DFT results

1. clean RuAl(110), surface Ru atom (bonded to 6 Al and 4 Ru, and to S of the adsorbate; 0.1 Å above the adsorbate-free surface's top heavy atom) beside reacted MeSH (split into CH3S (on Ru) and H (on Ru)), adsorbate coverage of 1.00 per nm²: PBEsol ΔSCF on r²SCAN+rVV10 geometries (remark: its lab check passed, but had no case like this; other products may be lower) ΔBE(Ru 3d5/2) vs. the substrate peak 0.30 eV
2. (101) surface of α-cristobalite SiO2 with a single-silanol density of 4.9 nm⁻², surface O atom (bonded to Si, and to Zr of the adsorbate; 0.3 Å below the adsorbate-free surface's top heavy atom) beside the adsorbed product of the step O-SiMe3* + ZrCl4 → O-ZrCl3* + SiMe3Cl (earlier: SiMe3(NMe2) binds at O-H and loses NMe2 as HNMe2), adsorbate coverage of 0.61 per nm²: r²SCAN on r²SCAN+rVV10 geometries (remark: the product may have lower forms) Bader atomic charge q(O) in the electronic ground state -1.43 e, net Bader charge of the core-ionized oxygen atom, core-hole charge included -0.83 e
3. TiN/Al0.67Sc0.33N/TiN stack in short circuit ((0001)-oriented wurtzite film, Ti-terminated (111) electrodes), 8 cation planes thick, ordered alloy with zigzag chains of the rarer cation, rock-salt TiN strained to fit the film, abrupt single-domain model, with 1/3 N removed for each outermost cation at its top interface, polarized away from the top interface: LDA on r²SCAN+rVV10 geometries (remark: not checked against measurements; the electrode is strained by up to 5.6%; a band edge may be pinned at the Fermi level) n-type Schottky barrier shift at the top interface with respect to the stoichiometric case -0.30 eV
4. clean AlN(10-10) surface, ordered monolayer of the thiol C12H26S (R-SH → RS* + H*, R = dodecyl, H* on a surface anion), molecules packed at 2.59 per nm², 2 to a cell: r²SCAN+rVV10 on rev-vdW-DF2 geometries (remark: this kind of calculation missed its lab check; such changes were mostly too negative) change in work function after coating, taken as the vacuum-level step with band bending neglected -0.66 eV
5. dissociation of adsorbed cyclo[CCHCHCHCH] into cyclo[CCCHCHCH]* and H* on Al/Ni-terminated NiAl(110): rev-vdW-DF2 (remark: not checked against measurements) reaction energy at infinite separation of the adsorbed species 0.14 eV
6. W(OH) adsorbed on the W(110) surface: rev-vdW-DF2 shortest W-W bond length at the adsorbate/surface interface 2.51 Å, intramolecular W–O bond length of the adsorbed species 1.91 Å, intramolecular O–H bond length of the adsorbed species 0.97 Å
7. C (interstitial) at the CSL interface between MoSi2(110) (tetragonal) and TaN(0001) (WC prototype, N-terminated), one solute atom per 0.71 nm², with TaN strained 2.8% and 2.5% to fit a 4:9 surface-cell match at 0.1° rotation: RPBE (remark: not checked against measurements; an idealized interface, with no sites tried inside the TaN) most negative segregation energy from an interstitial site in bulk MoSi2 (negative if segregation is favoured) -3.44 eV
8. amorphous phase of In-Ga-Zn-O with 1:3:2 cation stoichiometry, O atom (bonded to 2 Ga and 1 Zn; 3.22 Å from the defect) at an O vacancy (charge +2; the missing O was bonded to 3 Ga; nearest metals Ga at 1.7 Å, Ga at 1.9 Å, Zn at 3.1 Å, Zn at 3.3 Å and Ga at 3.4 Å): LAK on r²SCAN geometries (remark: such values missed their lab check; a learned potential made the glass; includes a lasting rearrangement of the glass) ¹⁷O NMR quadrupolar coupling parameter C_Q 3.67 MHz